compound  space group  theory  computed E_gap [eV]
Nb4Co  Ibam, No. 72  DFT (r2SCAN)  0.00